Computed values

We ran PBEsol on rhombohedral KHBr₂ in R-3m (-3.6% uniaxial strain along [1-100], other dimensions held) and found that its lowest optical phonon at the zone centre (negative if imaginary) is 56.21 cm⁻¹. When orthorhombic Pd₂Ta in Immm (-2.25% biaxial strain in the (100) plane, other dimensions held) is calculated with PBEsol, the lowest optical phonon at the zone centre (negative if imaginary) is 134.0 cm⁻¹. When tetragonal InKMg₂S₄ in I-42m (on the lattice of Mg2AgInS4) is calculated with r²SCAN+D4, the lowest optical phonon at the zone centre (negative if imaginary) is 36.70 cm⁻¹, the mean electronic relative permittivity is 4.005, the long-wavelength refractive index (mean over directions) is 2.001 and the birefringence (extraordinary less ordinary index) is 0.086. We ran PBEsol on tetragonal Au₂Pt₄CdMg₅ in I4/mmm (at 5 GPa) and found that its lowest optical phonon at the zone centre (negative if imaginary) is 67.48 cm⁻¹. We ran r²SCAN on monoclinic GaAcLi₂Se₃S in Cm and found that its lowest optical phonon at the zone centre (negative if imaginary) is 74.01 cm⁻¹, its mean electronic relative permittivity is 5.785 and its long-wavelength refractive index (mean over directions) is 2.405. When orthorhombic Rh₅W₃ in Amm2 (at 6 GPa) is calculated with PBEsol, the lowest optical phonon at the zone centre (negative if imaginary) is 105.2 cm⁻¹. We ran BEEF-vdW on cubic PbLi₃ in Fm-3m (at 3 GPa) and found that its lowest optical phonon at the zone centre (negative if imaginary) is 238.9 cm⁻¹. When rhombohedral TiBa₃S₄O in R3m is calculated with r²SCAN, the lowest optical phonon at the zone centre (negative if imaginary) is 29.13 cm⁻¹. When orthorhombic AlGa₃P₃Sb in Amm2 (on the lattice of Ga3AlAs3Sb) is calculated with HSE06, the lowest optical phonon at the zone centre (negative if imaginary) is 66.27 cm⁻¹. We ran HSE06 on tetragonal AlCu₂Ni in I4/mmm and found that its lowest optical phonon at the zone centre (negative if imaginary) is 146.5 cm⁻¹. We ran HSE06 on trigonal ThNa₂As₂ in P-3m1 (+2.4% biaxial strain in the (11-20) plane) and found that its lowest optical phonon at the zone centre (negative if imaginary) is 89.19 cm⁻¹. When monoclinic Cu2GeS3 in Cc (-0.75% biaxial strain in the (001) plane) is calculated with PET-OMat-S (machine-learned potential), the lowest optical phonon at the zone centre (negative if imaginary) is 59.10 cm⁻¹. We ran r²SCAN on tetragonal Ga₂PBi in P-4m2 and found that its lowest optical phonon at the zone centre (negative if imaginary) is 58.46 cm⁻¹, its mean lattice thermal conductivity at 300 K is 13.21 W/(m K), its lattice thermal conductivity along the c axis at 300 K is 11.99 W/(m K) and its mean lattice thermal conductivity at 300 K with a single isotope of each element is 13.38 W/(m K). When tetragonal CrTa₃ in P4/mmm (+2% biaxial strain in the (100) plane) is calculated with HSE06, the lowest optical phonon at the zone centre (negative if imaginary) is 68.23 cm⁻¹. When tetragonal Pt₈Co in I4/mmm (at 10 GPa) is calculated with PBEsol, the lowest optical phonon at the zone centre (negative if imaginary) is 100.5 cm⁻¹. We ran r²SCAN on trigonal Mn₃BeTe₄ in P3m1 (remark: not the ground state) and found that its lowest optical phonon at the zone centre (negative if imaginary) is 26.97 cm⁻¹. We ran HSE06 on ZrPd2 in I4/mmm and found that its lowest optical phonon at the zone centre (negative if imaginary) is 128.9 cm⁻¹. When Mg4IrCu in I422 is calculated with PBEsol, the lowest optical phonon at the zone centre (negative if imaginary) is 95.68 cm⁻¹, the resistivity from phonons at 300 K (in the basal plane) is 17.68 μΩ cm, the resistivity from phonons at 300 K (along c) is 15.79 μΩ cm, the electron-phonon coupling constant λ is 0.118 and the electrons' mean free path at 300 K is 21.96 nm. We ran MACE-MPA-0 (machine-learned potential) on rhombohedral AlSc₅YN₇ in R3m (-1% uniaxial strain along [1-100]) and found that its lowest optical phonon at the zone centre (negative if imaginary) is 85.29 cm⁻¹. When monoclinic CdSbO₂I in P2₁/m is calculated with PBEsol, the lowest optical phonon at the zone centre (negative if imaginary) is 44.04 cm⁻¹. We ran r²SCAN on triclinic GePb₂Si₂C₄Sn in P1 (+0.5% uniaxial strain along [001]) and found that its lowest optical phonon at the zone centre (negative if imaginary) is 88.79 cm⁻¹. We ran SevenNet-0 (machine-learned potential) on monoclinic MgOF in C2/m and found that its lowest optical phonon at the zone centre (negative if imaginary) is 169.3 cm⁻¹. When BaMgTe2 in R-3m is calculated with PET-MAD-S 1.6 (machine-learned potential), the lowest optical phonon at the zone centre (negative if imaginary) is 83.94 cm⁻¹. When monoclinic BSF in P2₁/m is calculated with LDA, the lowest optical phonon at the zone centre (negative if imaginary) is 86.74 cm⁻¹.